DFT results

Formula & Space group & Case & Method & Remark & Result \\
\hline
Ti2CrCo & Fm-3m & Nb substituting for Ti, 1 in 16 & OFR2 & - & average DOS within approximately ±0.4 eV of the Fermi level 0.947 states/eV per atom; spin polarization near the Fermi level -44.30 %; cell spin magnetic moment 5.033 μB; maximum local spin moment 1.426 μB \\
Ga2In3MgO8 & No. 44 & - & AM05 & - & average DOS within approximately ±0.4 eV of the Fermi level 0.091 states/eV per atom \\
RuTiGe & No. 62 & - & HISS & - & average DOS within approximately ±0.4 eV of the Fermi level 0.103 states/eV per atom \\
AlSc3Cu4Sr4N4 & No. 107 & - & BLYP & - & average DOS within approximately ±0.4 eV of the Fermi level 0.293 states/eV per atom \\
Ag4CuAuN2Te8 & P-4 & - & r2SCAN & - & average DOS within approximately ±0.4 eV of the Fermi level 0.472 states/eV per atom \\
Zr5HfC5 & No. 2 & neutral V_C defect (site 2 of 3), 33-atom cell & r2SCAN & - & average DOS within approximately ±0.4 eV of the Fermi level 0.309 states/eV per atom \\
Ti4C3S & P63/mmc & F substituting for C (site 2 of 2), 16.7% F & r2SCAN & - & average DOS within approximately ±0.4 eV of the Fermi level 0.419 states/eV per atom \\
Mn5CuS8 & No. 119 & Ge_Mn defect (4-fold site), 1 in 10 & PBEsol & - & average DOS within approximately ±0.4 eV of the Fermi level 0.591 states/eV per atom; spin polarization near the Fermi level -53.85 %; cell spin magnetic moment 11.12 μB; maximum local spin moment 3.432 μB \\
Nb2MoSe2Te4 & P3m1 & Sb substituting for Te (site 3 of 4), 1 in 16 & optB88-vdW & doubtful: the cells may differ in a second way, such as a distortion that only some of them made, so their differences needn't come from the stated change & average DOS within approximately ±0.4 eV of the Fermi level 0.622 states/eV per atom \\
L12 Rh3V & - & Au_Rh defect, 1 in 24 & r²SCAN+SOC & - & average DOS within approximately ±0.4 eV of the Fermi level 0.722 states/eV per atom \\
CuAuSrGe2 & No. 119 & Sn_Ge defect, 1 in 10 & optB88-vdW & - & average DOS within approximately ±0.4 eV of the Fermi level 0.326 states/eV per atom \\
Re2W2SSe7 & No. 1 & - & rVV10 & - & average DOS within approximately ±0.4 eV of the Fermi level 0.401 states/eV per atom \\
SnGa5Ti4 & No. 83 & Hg_Ga defect (next to 5 Ga, 1 Sn and 6 Ti), 1 in 15 & r²SCAN+SOC & - & average DOS within approximately ±0.4 eV of the Fermi level 0.507 states/eV per atom \\
Sc8TeSe3 & No. 38 & - & r²SCAN+SOC & - & average DOS within approximately ±0.4 eV of the Fermi level 0.764 states/eV per atom \\
RuTi2 & No. 63 & neutral Ti_Ru defect, 36-atom cell & r2SCAN & - & average DOS within approximately ±0.4 eV of the Fermi level 0.796 states/eV per atom \\
Ba4Sb3 & I-43d & neutral Ba vacancy, 28-atom cell & r2SCAN & - & average DOS within approximately ±0.4 eV of the Fermi level 1.006 states/eV per atom \\
PdMoTi & No. 129 & - & HSE06 & - & average DOS within approximately ±0.4 eV of the Fermi level 0.498 states/eV per atom \\
MgCu2In & P63/mmc & - & LDA & - & average DOS within approximately ±0.4 eV of the Fermi level 0.283 states/eV per atom \\
Ga2In4Sb5P & No. 5 & - & LDA & - & average DOS within approximately ±0.4 eV of the Fermi level 0.554 states/eV per atom \\
Co2BaGe2 & No. 139 & Zn_Co defect, 25% Zn & r²SCAN+rVV10 & - & average DOS within approximately ±0.4 eV of the Fermi level 0.581 states/eV per atom; spin polarization near the Fermi level -9.79 %; cell spin magnetic moment 2.816 μB; maximum local spin moment 1.317 μB \\
Mo4W3Ta2 & No. 164 & Hf_Mo defect (next to 1 Mo, 3 Ta and 4 W), 1 in 16 & HSE06 & - & average DOS within approximately ±0.4 eV of the Fermi level 0.346 states/eV per atom \\
Al2Au4ScCa & No. 166 & Sn_Al defect, 1 in 8 & PBEsol & - & average DOS within approximately ±0.4 eV of the Fermi level 0.396 states/eV per atom \\
GaInPd2 & No. 123 & Si_In defect, 1 in 8 & PBEsol & - & average DOS within approximately ±0.4 eV of the Fermi level 0.330 states/eV per atom \\
AlPt7 & No. 225 & neutral V_Al defect, 32-atom cell & vdW-DF-cx & - & average DOS within approximately ±0.4 eV of the Fermi level 1.025 states/eV per atom \\
La2Nb2O5S2 & I4/mmm & neutral B interstitial, 33-atom cell & optB88-vdW & - & average DOS within approximately ±0.4 eV of the Fermi level 0.112 states/eV per atom \\
Pt2YGe2 & No. 67 & Pb_Ge defect (4-fold site), 1 in 12 & PBEsol & - & average DOS within approximately ±0.4 eV of the Fermi level 0.501 states/eV per atom \\
Nb3Ta4 & No. 166 & neutral V_Ta defect (next to 4 Nb and 4 Ta), 28-atom cell & AM05 & - & average DOS within approximately ±0.4 eV of the Fermi level 1.257 states/eV per atom \\
MnRaN3 & No. 63 & neutral V_Ra defect, 30-atom cell & PBEsol & - & average DOS within approximately ±0.4 eV of the Fermi level 0.406 states/eV per atom \\
InCoIrHf & No. 216 & Zn_Co defect, 1 in 8 & PBEsol & doubtful & average DOS within approximately ±0.4 eV of the Fermi level 0.463 states/eV per atom; spin polarization near the Fermi level 12.12 %; cell spin magnetic moment 6.11 μB; maximum local spin moment 1.091 μB \\
Cd5ZnBa5 & No. 38 & - & HSE06 & - & average DOS within approximately ±0.4 eV of the Fermi level 0.776 states/eV per atom \\
NiAs-type AlP & P63/mmc & - & PBEsol+D3 & - & average DOS within approximately ±0.4 eV of the Fermi level 0.184 states/eV per atom \\
Al2WTi3 & No. 123 & Re_W defect, 1 in 4 & optB88-vdW & - & average DOS within approximately ±0.4 eV of the Fermi level 0.749 states/eV per atom \\